DFT results

When monoclinic LiTlCeSe<sub>3</sub> [P2<sub>1</sub>/m, No. 11] is calculated with r2SCAN+rVV10, the number of electrons in occupied 4p states per Se atom is 4.6 and the band center ε_4p − E<sub>VBM</sub> of occupied Se states is -1.52 eV.
We ran DFT-r2SCAN on YSc2AgO [P4/mmm] and found that its number of electrons in occupied 4d states per Y atom is 2.2, its barycentre of the filled part of the Y 4d band referenced to the Fermi energy is -1.86 eV, its number of electrons in occupied 3d states per Sc atom is 1.8, its barycentre of the filled part of the Sc 3d band referenced to the Fermi energy is -1.53 eV, its number of electrons in occupied 4d states per Ag atom is 9.7 and its barycentre of the filled part of the Ag 4d band referenced to the Fermi energy is -4.82 eV.
When orthorhombic Sr(AsF<sub>6</sub>)(BF<sub>4</sub>) [Pnma, No. 62] is calculated with DFT-r2SCAN, the number of electrons in occupied 2p states per B atom is 0.8, the band center ε_2p − E<sub>VBM</sub> of occupied B states is -4.22 eV, the number of electrons in occupied 4s states per As atom is 0.6, the band center ε_4s − E<sub>VBM</sub> of occupied As states is -8.70 eV, the number of electrons in occupied 4p states per As atom is 0.9 and the band center ε_4p − E<sub>VBM</sub> of occupied As states is -4.95 eV.
When cubic TiRhIrIn [F-43m, No. 216] is calculated with DFT-r2SCAN, the number of electrons in occupied 3d states per Ti atom is 2.7, the barycentre of the filled part of the Ti 3d band referenced to the Fermi energy is -2.99 eV, the number of electrons in occupied 4d states per Rh atom is 8.4, the barycentre of the filled part of the Rh 4d band referenced to the Fermi energy is -3.17 eV, the number of electrons in occupied 5d states per Ir atom is 8.1 and the barycentre of the filled part of the Ir 5d band referenced to the Fermi energy is -3.40 eV.
We ran r2SCAN+rVV10 on tetragonal cesium tetraiodogallate (CsGaI<sub>4</sub>) [I-4, No. 82] and found that its number of electrons in occupied 5p states per Cs atom is 6.0, its band center ε_5p − E<sub>VBM</sub> of occupied Cs states is -7.35 eV, its number of electrons in occupied 4s states per Ga atom is 1.1, its band center ε_4s − E<sub>VBM</sub> of occupied Ga states is -6.66 eV, its number of electrons in occupied 4p states per Ga atom is 1.8 and its number of electrons in occupied 5p states per I atom is 5.3.
We ran DFT-r2SCAN on tetragonal KAc<sub>2</sub>RuO<sub>5</sub> [P4/mbm, No. 127] and found that its number of electrons in occupied 4d states per Ru atom is 6.0, its band center ε_4d − E<sub>VBM</sub> of occupied Ru states is -2.68 eV, its number of electrons in occupied 2p states per O atom is 4.8 and its band center ε_2p − E<sub>VBM</sub> of occupied O states is -2.57 eV.
When trigonal CaPdPt<sub>2</sub>Si<sub>2</sub> [P-3m1, No. 164] is calculated with DFT-r2SCAN, the number of electrons in occupied 4d states per Pd atom is 9.3, the barycentre of the filled part of the Pd 4d band referenced to the Fermi energy is -3.57 eV, the number of electrons in occupied 5d states per Pt atom is 9.0, the barycentre of the filled part of the Pt 5d band referenced to the Fermi energy is -4.18 eV, the number of electrons in occupied 3p states per Si atom is 3.0 and the barycentre of the filled part of the Si 3p band referenced to the Fermi energy is -4.11 eV.
We ran DFT-r2SCAN on rhombohedral Tm<sub>6</sub>UO<sub>12</sub> [R-3, No. 148] and found that its number of electrons in occupied 2p states per O atom is 4.8 and its band center ε_2p − E<sub>VBM</sub> of occupied O states is -1.82 eV.
When tetragonal CsTl<sub>2</sub>ZnCl<sub>5</sub> [I4/mcm, No. 140] is calculated with r2SCAN+rVV10, the number of electrons in occupied 5p states per Cs atom is 6.0, the band center ε_5p − E<sub>VBM</sub> of occupied Cs states is -6.47 eV, the number of electrons in occupied 6s states per Tl atom is 1.9, the band center ε_6s − E<sub>VBM</sub> of occupied Tl states is -3.05 eV, the number of electrons in occupied 6p states per Tl atom is 0.8 and the number of electrons in occupied 3d states per Zn atom is 10.
When Zr2Co2Zn [Immm] is calculated with DFT-r2SCAN, the number of electrons in occupied 4d states per Zr atom is 3.3, the barycentre of the filled part of the Zr 4d band referenced to the Fermi energy is -2.19 eV, the number of electrons in occupied 3d states per Co atom is 7.9, the barycentre of the filled part of the Co 3d band referenced to the Fermi energy is -2.16 eV, the number of electrons in occupied 3d states per Zn atom is 9.9 and the barycentre of the filled part of the Zn 3d band referenced to the Fermi energy is -7.35 eV.
We ran DFT-r2SCAN on tetragonal strontium hafnium oxide (SrHfO<sub>3</sub>) [P4/mbm, No. 127] and found that its number of electrons in occupied 5d states per Hf atom is 1.8, its band center ε_5d − E<sub>VBM</sub> of occupied Hf states is -2.85 eV, its number of electrons in occupied 2p states per O atom is 5.1 and its band center ε_2p − E<sub>VBM</sub> of occupied O states is -1.79 eV.
We ran DFT-r2SCAN on tetragonal Ca<sub>2</sub>Pt<sub>4</sub>AlSn<sub>3</sub> [P-4m2, No. 115] and found that its number of electrons in occupied 5d states per Pt atom is 9.1, its barycentre of the filled part of the Pt 5d band referenced to the Fermi energy is -3.60 eV, its number of electrons in occupied 3p states per Al atom is 2.3, its barycentre of the filled part of the Al 3p band referenced to the Fermi energy is -3.45 eV, its number of electrons in occupied 5s states per Sn atom is 1.5 and its barycentre of the filled part of the Sn 5s band referenced to the Fermi energy is -8.03 eV.
We ran DFT-r2SCAN on ZrZnGa [P-6m2] and found that its number of electrons in occupied 4p states per Ga atom is 2.8 and its barycentre of the filled part of the Ga 4p band referenced to the Fermi energy is -3.07 eV.
We ran r2SCAN+rVV10 on C5H16Cl2MgO9P2 [P-1] and found that its number of electrons in occupied 2p states per O atom is 5.0, its band center ε_2p − E<sub>VBM</sub> of occupied O states is -3.00 eV, its number of electrons in occupied 3p states per Cl atom is 5.1 and its band center ε_3p − E<sub>VBM</sub> of occupied Cl states is -2.22 eV.
When triclinic Te<sub>2</sub>O<sub>3</sub>F<sub>2</sub> [P-1, No. 2] is calculated with r2SCAN+rVV10, the number of electrons in occupied 5s states per Te atom is 1.5, the band center ε_5s − E<sub>VBM</sub> of occupied Te states is -8.04 eV, the number of electrons in occupied 5p states per Te atom is 1.7, the band center ε_5p − E<sub>VBM</sub> of occupied Te states is -4.38 eV, the number of electrons in occupied 2p states per O atom is 5.0 and the band center ε_2p − E<sub>VBM</sub> of occupied O states is -2.74 eV.
We ran DFT-r2SCAN on Pd9Al2Bi [P4/mmm] and found that its number of electrons in occupied 6p states per Bi atom is 2.9 and its barycentre of the filled part of the Bi 6p band referenced to the Fermi energy is -4.60 eV.
We ran DFT-r2SCAN on tetragonal La<sub>2</sub>Rh<sub>4</sub>Sn<sub>3</sub>As [P-4m2, No. 115] and found that its number of electrons in occupied 4p states per As atom is 3.4 and its barycentre of the filled part of the As 4p band referenced to the Fermi energy is -3.88 eV.
We ran DFT-r2SCAN on monoclinic Sc<sub>2</sub>CuZn<sub>2</sub> [C2/m, No. 12] and found that its number of electrons in occupied 3d states per Sc atom is 2.0, its barycentre of the filled part of the Sc 3d band referenced to the Fermi energy is -1.58 eV, its number of electrons in occupied 3d states per Cu atom is 9.7, its barycentre of the filled part of the Cu 3d band referenced to the Fermi energy is -3.51 eV, its number of electrons in occupied 3d states per Zn atom is 9.9 and its barycentre of the filled part of the Zn 3d band referenced to the Fermi energy is -7.37 eV.
When triclinic Ba<sub>3</sub>Bi<sub>2</sub>O<sub>6</sub> [P-1, No. 2] is calculated with DFT-r2SCAN, the number of electrons in occupied 5p states per Ba atom is 5.9, the band center ε_5p − E<sub>VBM</sub> of occupied Ba states is -10.86 eV, the number of electrons in occupied 6s states per Bi atom is 1.5, the band center ε_6s − E<sub>VBM</sub> of occupied Bi states is -8.07 eV, the number of electrons in occupied 6p states per Bi atom is 1.7 and the band center ε_6p − E<sub>VBM</sub> of occupied Bi states is -2.72 eV.
When U2SeS [R-3m] is calculated with DFT-r2SCAN, the number of electrons in occupied 6d states per U atom is 2.4, the number of electrons in occupied 5f states per U atom is 3.1, the barycentre of the filled part of the U 5f band referenced to the Fermi energy is -0.56 eV, the number of electrons in occupied 4p states per Se atom is 4.2, the barycentre of the filled part of the Se 4p band referenced to the Fermi energy is -4.52 eV and the number of electrons in occupied 3p states per S atom is 4.2.
When CsCdAuSe2 [Cmme] is calculated with r2SCAN+rVV10, the number of electrons in occupied 5p states per Cs atom is 6.0, the band center ε_5p − E<sub>VBM</sub> of occupied Cs states is -8.42 eV, the number of electrons in occupied 4d states per Cd atom is 10, the band center ε_4d − E<sub>VBM</sub> of occupied Cd states is -8.10 eV, the number of electrons in occupied 5d states per Au atom is 9.6 and the band center ε_5d − E<sub>VBM</sub> of occupied Au states is -2.93 eV.
When hexagonal Ca<sub>3</sub>RuGa<sub>3</sub>Ge<sub>2</sub> [P-62m, No. 189] is calculated with DFT-r2SCAN, the number of electrons in occupied 4d states per Ru atom is 7.7, the barycentre of the filled part of the Ru 4d band referenced to the Fermi energy is -1.50 eV, the number of electrons in occupied 4s states per Ga atom is 1.2, the barycentre of the filled part of the Ga 4s band referenced to the Fermi energy is -6.38 eV, the number of electrons in occupied 4p states per Ga atom is 2.3 and the barycentre of the filled part of the Ga 4p band referenced to the Fermi energy is -3.10 eV.
We ran r2SCAN+rVV10 on C8HCsN4O2 [P-1] and found that its number of electrons in occupied 2p states per N atom is 3.6, its band center ε_2p − E<sub>VBM</sub> of occupied N states is -4.01 eV, its number of electrons in occupied 1s states per H atom is 0.5 and its band center ε_1s − E<sub>VBM</sub> of occupied H states is -8.95 eV.
We ran DFT-r2SCAN on orthorhombic AcPd<sub>2</sub>F<sub>8</sub> [Immm, No. 71] and found that its number of electrons in occupied 2p states per F atom is 5.5 and its barycentre of the filled part of the F 2p band referenced to the Fermi energy is -4.08 eV.
We ran r2SCAN+rVV10 on monoclinic Tl<sub>2</sub>PbZrSe<sub>4</sub> [C2/c, No. 15] and found that its number of electrons in occupied 4d states per Zr atom is 2.6, its number of electrons in occupied 4p states per Se atom is 4.6 and its band center ε_4p − E<sub>VBM</sub> of occupied Se states is -2.77 eV.
We ran DFT-r2SCAN on La2Rh3Ir2B4 [Fmmm] and found that its number of electrons in occupied 5d states per Ir atom is 7.8, its barycentre of the filled part of the Ir 5d band referenced to the Fermi energy is -3.91 eV, its number of electrons in occupied 2p states per B atom is 2.4 and its barycentre of the filled part of the B 2p band referenced to the Fermi energy is -4.46 eV.
We ran DFT-r2SCAN on Nd3Co3Ga [Cmcm] and found that its number of electrons in occupied 4p states per Ga atom is 2.5 and its barycentre of the filled part of the Ga 4p band referenced to the Fermi energy is -2.41 eV.
We ran DFT-r2SCAN on triclinic barium ethanedioate (BaC<sub>2</sub>O<sub>4</sub>) [P-1, No. 2] and found that its number of electrons in occupied 5p states per Ba atom is 6.0, its band center ε_5p − E<sub>VBM</sub> of occupied Ba states is -10.50 eV, its number of electrons in occupied 2p states per C atom is 1.9, its band center ε_2p − E<sub>VBM</sub> of occupied C states is -6.25 eV, its number of electrons in occupied 2p states per O atom is 4.8 and its band center ε_2p − E<sub>VBM</sub> of occupied O states is -3.10 eV.
We ran DFT-r2SCAN on trigonal Hf<sub>4</sub>Ge<sub>2</sub>CN [P-3m1, No. 164] and found that its number of electrons in occupied 2p states per C atom is 3.3, its barycentre of the filled part of the C 2p band referenced to the Fermi energy is -3.76 eV, its number of electrons in occupied 2p states per N atom is 4.0 and its barycentre of the filled part of the N 2p band referenced to the Fermi energy is -6.01 eV.
We ran DFT-r2SCAN on trigonal Ba<sub>3</sub>Pd<sub>4</sub>Zn<sub>2</sub>In<sub>2</sub> [P-3m1, No. 164] and found that its number of electrons in occupied 5p states per Ba atom is 6.0, its barycentre of the filled part of the Ba 5p band referenced to the Fermi energy is -13.84 eV, its number of electrons in occupied 4d states per Pd atom is 9.6, its barycentre of the filled part of the Pd 4d band referenced to the Fermi energy is -2.90 eV, its number of electrons in occupied 3d states per Zn atom is 10 and its barycentre of the filled part of the Zn 3d band referenced to the Fermi energy is -7.40 eV.
When tetragonal YNiGa<sub>2</sub>Al<sub>4</sub> [P4/mmm, No. 123] is calculated with DFT-r2SCAN, the number of electrons in occupied 4d states per Y atom is 2.1, the barycentre of the filled part of the Y 4d band referenced to the Fermi energy is -2.73 eV, the number of electrons in occupied 3d states per Ni atom is 8.9, the barycentre of the filled part of the Ni 3d band referenced to the Fermi energy is -2.75 eV, the number of electrons in occupied 4s states per Ga atom is 1.0 and the barycentre of the filled part of the Ga 4s band referenced to the Fermi energy is -7.60 eV.
When monoclinic AgNbTe<sub>2</sub> [Cm, No. 8] is calculated with r2SCAN+rVV10, the number of electrons in occupied 5p states per Te atom is 4.3 and the barycentre of the filled part of the Te 5p band referenced to the Fermi energy is -3.51 eV.